Simulation summary

We ran HSE06 on diffusion of aluminum-site gallium via aluminum vacancies in corundum Al2O3 (charge state -3) (remark: this method missed its lab check) and found that its ΔEm for three-dimensional migration is 2.35 eV.
We ran r2SCAN+rVV10 with HSE06 band edges on the Se_I defect in PtI3 (space group C2/c) (on the 8f position with (x, y, z) = (0.14, 0.1, 0.12)) and found that its zero-phonon line energy E_ZPL for capture of a hole by the defect with charge -1 is 0.72 eV, its reorganisation energy λ for hole capture by a centre of charge -1 is 0.10 eV, its photoluminescence peak energy for radiative recombination of a valence-band hole with the defect in charge state -1 is 0.62 eV and its emission linewidth at 300 K for hole capture by the -1 charge state is 0.17 eV.
We ran r2SCAN+rVV10 on SnPb3Te4 (100) (space group Pm-3m) (PbSnTe2 termination above Pb2Te2 and, on the other side, Pb2Te2 termination above PbSnTe2) and found that its averaged surface energy E_surf is 0.34 J/m2 and its half the trace of the mean surface stress tensor (tensile positive) is 0.0 N/m.
When AlCoFe2 (112) (space group Immm) (AlCoFe2 termination above AlCoFe2) is calculated with r2SCAN, the workfunction is 4.74 eV.
When the Ga_Sn defect in SnS2 (space group Fd-3m) (optimal growth conditions for forming the defect) is calculated with r2SCAN with HSE06 band edges, the defect formation energy at the valence band maximum (q = +1) is 0.96 eV, the defect formation energy at the valence band maximum (q = 0) is 1.54 eV and the defect formation energy at the valence band maximum (q = -1) is 2.21 eV.
When the Sb_Ge defect in Ga2SrGe2O8 (space group P2_1/c) (Wyckoff 4e, x = 0.44, y = 0.7, z = 0.06) is calculated with r2SCAN with HSE06 band edges, the (+/0) CTL above the VBM is 3.49 eV, the (+/0) CTL below the CBM is 1.66 eV, the (0/-) CTL above the VBM is 3.89 eV and the (0/-) CTL below the CBM is 1.26 eV.
When a random alloy of Fe0.5Rh1.5O3 (space group R-3c) is calculated with r2SCAN+U, the mean absolute spin magnetic moment within Fe atomic spheres is 3.89 μB and the mean absolute spin magnetic moment within O atomic spheres is 0.05 μB.
When the H_i defect in RuSbS (space group P2_1/c) is calculated with HSE06, the (+/0) CTL above the VBM is 1.07 eV, the (+/0) CTL below the CBM is 0.47 eV, the (0/-) CTL above the VBM is 1.17 eV and the (0/-) CTL below the CBM is 0.37 eV.
When the H_i defect in Li3NaSiO4 (space group I4_1/a) is calculated with r2SCAN with HSE06 band edges, the (+/-) CTL above the VBM is 4.35 eV and the (+/-) CTL below the CBM is 2.12 eV.
When PbFCl-type CaIF is calculated with r2SCAN+rVV10, the energy above the hull (EAH) is 0.0 meV atom⁻¹, the E_coh per atom is 4.60 eV per atom, the D_calc is 4.31 g/cm^3 and the spin-orbit-corrected formation energy per atom is -3.076 eV per atom.
We ran HSE06 on the (210) surface of In3AlP4 (space group P-43m) (ending in P over 2 In, from the bulk band edges) and found that its EA is 3.17 eV.
We ran r2SCAN with HSE06 band edges on substitutional Dy on the Ge site in chalcopyrite BeGeN<sub>2</sub> (remark: further charges may be stable) and found that its emission linewidth at 300 K for electron capture by the 0 charge state is 0.54 eV.
We ran r2SCAN on a random substitutional alloy of CrFeB (space group I4/mcm) and found that its enthalpy of formation is -0.16 eV per atom.
When Mg on Si's site next to P on Si's site in α-quartz SiO2 (space group P3221) is calculated with PBE0 (remark: the host may rearrange around Mg_Si–P_Si(+1); the host may rearrange around Mg_Si(0)), the pair binding energy ((Mg_Si-P_Si)^{+} formed from Mg_Si^{0} + P_Si^{+}, positive = bound) is 1.06 eV.
We ran r2SCAN with HSE06 band edges on Al on Zn's site in Ag2ZnSiS4 (space group Pmn21) (in the growth that favours it most) (remark: further charges may be stable) and found that its defect formation energy at the valence band maximum (q = +1) is -0.43 eV and its defect formation energy at the valence band maximum (q = -1) is 4.45 eV.
We ran r2SCAN+rVV10 on GeSe2 (100) (space group Ibam) (Se termination above Ge) and found that its E_surf is 0.15 J/m2.
When the V_S defect in Y2OS2 (space group P2_1/c) (Wyckoff 4e, x = 0.42, y = 0.22, z = 0.47) is calculated with r2SCAN with HSE06 band edges (remark: further charges may be stable), the emission linewidth at 300 K for hole capture by the +1 charge state is 0.45 eV.
We ran r2SCAN on a random substitutional alloy of CaBiRu2O7 (space group Fd-3m) and found that its mean absolute spin magnetic moment within Ru atomic spheres is 1.16 μB.
We ran r2SCAN with HSE06 band edges on the N_B defect in w-BN (optimal growth conditions for forming the defect) and found that its defect formation energy at the valence band maximum (q = +2) is 5.01 eV, its defect formation energy at the valence band maximum (q = +1) is 6.33 eV, its defect formation energy at the valence band maximum (q = 0) is 9.08 eV, its defect formation energy at the valence band maximum (q = -1) is 13.61 eV and its defect formation energy at the valence band maximum (q = -2) is 18.71 eV.
We ran r2SCAN with HSE06 band edges on the S_Zn defect in Zn3TeS2 (space group Cc) (4a (0.04, 0.4, 0.03)) and found that its zero-phonon energy for electron capture at a centre of charge -1 is 0.91 eV, its relaxation energy E_rel (electron capture, initial charge -1) is 0.31 eV, its average phonon energy for electron capture in charge state -1 is 26 meV, its lower limit of the Huang-Rhys parameter for electron capture at q = -1 is 12.2, its classical electron capture barrier for charge state -1 is 0.29 eV and its peak photon energy emitted if electron capture by the -1 charge state is radiative is 0.60 eV.
When the Li_Cd defect in CdRb2CsH5 (space group I4/mcm) is calculated with r2SCAN with HSE06 band edges (remark: further charges may be stable), the (+/-) CTL above the VBM is 1.50 eV and the (+/-) CTL below the CBM is 2.29 eV.
When rutile NiF2 (110) (space group P4_2/mnm) (F termination above Ni2F2) is calculated with r2SCAN+U, the displacement of surface fluorine atoms away from the middle of the slab is -0.03 Å.
We ran r2SCAN on GaHg2AgS4 (101) (space group I-42m) (half a plane of Ag termination above S) and found that its average surface stress (fxx + fyy)/2 (positive in tension) is -0.3 N/m.
We ran r2SCAN with HSE06 band edges on Sb vacancy in β-SbO2 (space group C2/c) (site 4e at 0 0.21 0.25, in the growth that favours it most) and found that its defect formation energy at the valence band maximum (q = -2) is 6.12 eV and its defect formation energy at the valence band maximum (q = -3) is 7.57 eV.
When Ni2Si3 (10-10) (space group P6_3/mmc) (half a plane of Si termination above NiSi) is calculated with r2SCAN, the displacement of surface silicon atoms away from the middle of the slab is -0.49 Å.
We ran r2SCAN on NbHf2C3 (space group P-3m1) and found that its N(EF) including spin-orbit coupling is 0.25 per eV per atom and its cohesive energy Ec including the spin-orbit interaction is 7.83 eV per atom.
We ran r2SCAN on S on C's site next to interstitial O in 4H-SiC (space group P63mc) (remark: at or just beyond a band edge in HSE06) and found that its (0/-) CTL above the VBM is 2.71 eV.
When V3S5 (01-1) (space group P1) (half a plane of V termination above 5 S) is calculated with r2SCAN, the averaged surface energy E_surf is 0.55 J/m2 and the half the trace of the mean surface stress tensor (tensile positive) is -0.3 N/m.
We ran r2SCAN on the V_Mo^{0} defect in AlMoB MAB phase (Mo-rich chemical potentials) and found that its defect formation energy is 2.52 eV.
When the O_i defect in beta-Zn2P2O7 (space group C2/m) is calculated with r2SCAN with HSE06 band edges (remark: further charges may be stable), the zero-phonon energy for electron capture at a centre of charge -1 is 3.64 eV, the relaxation energy E_rel (electron capture, initial charge -1) is 1.68 eV, the average phonon energy for electron capture in charge state -1 is 76 meV, the classical electron capture barrier for charge state -1 is 0.57 eV, the peak photon energy emitted if electron capture by the -1 charge state is radiative is 1.95 eV and the emission linewidth at 300 K for electron capture by the -1 charge state is 0.89 eV.
We ran HSE06 on the V_O defect in HgNO4H (space group P2_1/c) (Wyckoff 4e, x = 0.44, y = 0.2, z = 0.5) (remark: further charges may be stable) and found that its (2+/+) CTL above the VBM is 0.30 eV, its (2+/+) CTL below the CBM is 3.49 eV, its (+/0) CTL above the VBM is 1.38 eV and its (+/0) CTL below the CBM is 2.41 eV.
We ran r2SCAN on a dilute In impurity in ZrScN2 (space group P4/mmm) (remark: it replaces Sc) and found that its enthalpy of dissolution per solute atom at saturation is 2.01 eV and its solute-induced volume change is 2.9 Å³ per solute atom.